First-principles data

| Compound | Space group | System | Functional | Remark | Result |
|---|---|---|---|---|---|
| Pd3RhSc4 | P4/mmm | - | DFT (LDA) | - | electronic density of states near the Fermi level (within about 0.2 eV) 0.616 states/eV per atom |
| Hf2NiZr | P4/mmm | - | mBEEF | doubtful: it includes the strain energy of another functional's geometry | ΔH_f -0.23 eV/atom |
| Mo3VS4Se4 | Imm2 | Fe substituting for Mo (next to 4 S and 2 Se), 1 in 6 | DFT-PBEsol | - | electronic density of states near the Fermi level (within about 0.4 eV) 0.173 states/eV per atom |
| Al5CoNi2Ru2 | P4/mmm | (110) surface plane, 4.2 Å thick film | PBEsol+SOC | doubtful | work function Φ 4.84 eV |
| CoIr2Ru3 | P-3m1 | (10-10) surface plane, 6.9 Å thick film | r2SCAN+rVV10 | - | work function Φ 4.90 eV |
| Ca4PSn | P4/mmm | (101) surface plane, 16.4 Å thick film | HISS+SOC | doubtful: it includes the strain energy of another functional's geometry | surface formation energy 0.49 J/m2 |
| W4S3Te5 | Cm | - | rev-vdW-DF2 | - | atomic volume 22.9 Å3/atom |
| MoSeTe3W | Pm | - | rev-vdW-DF2 | - | electronic density of states near the Fermi level (within about 0.4 eV) 0.318 states/eV per atom |
| Pb6S2SeTe3 | C2/m | - | DFT-PBEsol | doubtful | reciprocal of the direction-averaged inverse hole effective mass 0.106 m₀ |
| BrLa5Sb3 | P63/mcm | neutral Sb-on-Br antisite defect, 36-atom supercell | DFT-r2SCAN | - | average outward movement of the atoms coordinating the defect site -0.009 Å; greatest distance moved by any host atom 0.101 Å |
| Pt3Zn2 | R-3m | (10-11) surface, 9.7 Å film | r2SCAN+SOC | doubtful: it includes the strain energy of another functional's geometry | surface formation energy 1.73 J/m2 |
| IrNiSi | F-43m | (110) surface, 3.8 Å film | DFT-HSE06 | - | work function Φ 5.25 eV |
| AlGa3N6Sc2 | Cmmm | (010) surface plane, 6.4 Å thick film | DFT-r2SCAN | - | CBM depth below vacuum 3.46 eV |
| Ge2Hf2NbTa | Immm | Zr dopant on a Hf site, 1/10 substitution | r2SCAN+SOC | - | electronic density of states near the Fermi level (within about 0.4 eV) 0.450 states/eV per atom |
| clinopyroxene magnesium metagermanate | - | Mo dopant on a Mg site (site 2 of 2), 8.33% Mo doping | DFT-PBEsol | doubtful: the moment doesn't fit the electron count, so bands are partly filled on this k-mesh | total spin moment m_s of the cell 3 μB; maximum spin magnetic moment on a single atom 1.833 μB |
| C4MoTa4V | P-1 | - | DFT-r2SCAN | - | electronic density of states near the Fermi level (within about 0.4 eV) 0.554 states/eV per atom |